First-principles data

cubic TaRhCu4 (space group F-43m), Fe_Rh defect, 1 of 4 replaced / r2SCAN / a-axis length: 6.708 Å / mean distance between the dopant and its 16 nearest neighbours: 2.807 Å / lattice volume change on a per-atom basis: 0.041 %